{"formula": "breaking of the Al-N bond in a cluster model of AlN, Al(OH)2(H2O)-NHAl(OH)2(H2O), on reaction with F⁻ in the aqueous phase", "case": "3 additional explicit water molecules, 1 M etchant, pathway in which the metal first binds the incoming group", "xc": "ωB97M-V/SMD//B3LYP-D4", "remark": "this method missed its lab check; includes the metal's uptake of water; the metal may hold too few waters; forms with a further bridge, which can be much lower, were left out", "Gibbs free energy of association of the separated reactants into the reactant complex at 25 °C [kJ mol⁻¹]": -0.5, "ΔG‡(TS1) relative to separated reactants (Al–F formation + 2 H transfers, 25 °C) [kJ mol⁻¹]": 28.1, "Gibbs free energy of the intermediate (bond intact, new non-water ligand on the metal) relative to the separated reactants at 25 °C [kJ mol⁻¹]": -34.3, "ΔG(isolated reactants → transition state 2) for cleavage of the Al–N bond at 25 °C [kJ mol⁻¹]": 17.2, "G_rel of the product complex (25 °C, reference: infinitely separated reactants) [kJ mol⁻¹]": -68.0}
{"formula": "[GeCl4(OH)(H2O)]⁻(aq)", "case": "octahedrally coordinated, singlet spin state", "xc": "B3LYP-D4/C-PCM with no outer waters", "d_min(Ge–Cl) [Å]": 2.277, "longest Ge–Cl bond length [Å]": 2.344, "Ge–OH bond length [Å]": 1.840, "distance between germanium and the coordinated water oxygen [Å]": 2.238}
{"formula": "HfO2 (polar orthorhombic Pca2₁) doped with Ca on 3.12% of the cation sublattice and charge-balanced by vacancies on 1.56% of O sites", "case": "(111)-oriented film at -2% epitaxial strain, biaxial, one Hf31CaO63 special quasirandom structure, uniform switching in which polar layers become spacers and vice versa", "xc": "DFT-LDA", "remark": "the same calculation in r2SCAN+rVV10 missed its lab check; real films switch at far lower fields", "forward intrinsic coercive field (maximum-slope estimate from the switching path) [MV/cm]": 13.0, "backward-switching intrinsic Ec, from the steepest gradient of the energy–polarization path [MV/cm]": 10.0}
{"formula": "intermediate in the aqueous cleavage of the B-O bond of BF2-OSi(OH)3 (a cluster model of borosilicate glass) by HF", "case": "3 further explicit waters, etchant at 1 mol/L, associative path; at this point: adduct", "xc": "B3LYP-D4/C-PCM", "B–O distance to the leaving group [Å]": 1.434}
{"formula": "zinc-blende ZnS", "sg": "F-43m", "case": "Na on Zn's site next to interstitial H, charge 0, C3v symmetry, local vibrational mode: the 7th highest of 8, mostly of atoms other than the defect's H and Na, in a phonon gap", "xc": "r²SCAN", "remark": "its lab check passed, but had no case like this", "harmonic frequency [1/cm]": 253}
{"formula": "amorphous In-Ga-Zn oxide (In:Ga:Zn = 3:1:2)", "case": "Ga atom (neighbours O at 1.80, 1.87 and 1.88 Å; H at 1.67 Å; nearest metal Zn at 3.04 Å; 1.67 Å from the defect) at an O vacancy holding one H (charge 0; as H on metal; the missing O was bonded to 3 In and 1 Ga; nearest metals In at 2.0 Å, Ga at 2.1 Å, In at 2.2 Å, In at 2.3 Å and Zn at 3.2 Å)", "xc": "r²SCAN", "remark": "not checked against measurements; a learned potential made the glass; it may ionize in a larger cell; this method's Ga and In couplings were 30 to 70% too small in two measured radicals; the isotropic part lacks core polarization; this form is never the stable one in HSE06", "isotropic ⁶⁹Ga hyperfine interaction A_iso [MHz]": 197, "⁶⁹Ga principal hyperfine coupling (smallest in magnitude) [MHz]": 180, "intermediate-magnitude principal value of the ⁶⁹Ga hyperfine tensor [MHz]": 181, "⁶⁹Ga hyperfine principal value (largest in magnitude) [MHz]": 229}
{"formula": "1H-WSe2 monolayer, free-standing, with one top-side Se point vacancy and one W atom", "xc": "RPBE on r2SCAN+rVV10 geometries", "remark": "the same calculation in r2SCAN+rVV10 missed its lab check", "E_sheet + E_free atom − E_sheet+atom at the most stable site [eV]": 4.00, "ΔETS for atom permeation, referenced to the gas-phase atom [eV]": -0.36, "energy relative to an adatom on the pristine sheet at its deepest site [eV]": -3.41, "ETS for penetration vs. adatom on the pristine sheet [eV]": 0.23}
{"formula": "amorphous In-Ga-Zn-O (In:Ga:Zn = 1:3:6)", "case": "Zn atom (neighbours O at 1.94, 1.97 and 2.04 Å; H at 1.69 Å; nearest metal Zn at 2.92 Å; 1.69 Å from the defect) at interstitial H (charge -1; as H on metal; nearest metals Zn at 1.7 Å, Zn at 1.7 Å, Ga at 2.6 Å, Zn at 2.7 Å and Ga at 3.0 Å)", "xc": "HSE06 ΔSCF on r2SCAN geometries", "remark": "not checked against measurements; a learned potential made the glass; usually not the lowest form at this charge; without the cell's charged background, about 0.2 eV higher per unit of positive charge", "Zn 2p binding energy relative to the average for zinc in the defect-free film [eV]": -0.10}
{"formula": "Cu (100) surface, no adsorbates", "case": "etch step CH3F(g) → CH3 (on 2 Cu) + F (on 2 Cu) (CH3F breaking its C-F bond), A = 1.01 nm² per surface cell", "xc": "r2SCAN+rVV10", "remark": "not checked against measurements", "forward activation barrier starting from the adsorbed reactant [eV]": 1.13, "transition-state energy relative to the separated reactants [eV]": 0.82, "barrier height for the reverse reaction [eV]": 1.96, "overall barrier height, max(Ej − Ei) for state j after state i [eV]": 1.13}
{"formula": "In-Ga-O in the amorphous phase (In:Ga at. ratio 1:1)", "case": "O atom (bonded to 3 In and 1 Ga at 1.86 to 2.31 Å), defect-free, melt-quenched sample 3", "xc": "r²SCAN", "remark": "such values missed their lab check; a learned potential made the glass", "¹⁷O QCC (C_Q) [MHz]": -1.98, "quadrupolar asymmetry parameter ηQ": 0.71}
{"formula": "the reaction Si2H6* → 2 SiH3* on Mo(110) precovered with 8.0 O per nm²", "case": "1.12 nm² cell", "xc": "harmonic transition-state theory on RPBE//rev-vdW-DF2", "remark": "the layer rearranges into a higher form than its reference, and a lower one may exist; an adsorbed state may be short-lived", "300 °C reverse rate constant per site at unit coverages, log10(k/s⁻¹)": 4.2}
{"formula": "GaN", "sg": "P63mc", "case": "N vacancy at the threading edge (a-type) dislocation, Burgers vector 1/3⟨11-20⟩, line along [0001], glide plane (1-100), core structure: 5/7 ring, one defect per 10.4 Å of line", "xc": "r²SCAN", "remark": "this method missed its lab check in Si", "Eb to the dislocation (q = +1, Eb > 0 attractive) [eV]": 2.68}